BaHf₂O₅ (space group I4/mcm, No. 140) by DD-r²SCANH with spin-orbit coupling => excess of the least direct gap over the band gap by DD-r2SCANH 0.08 eV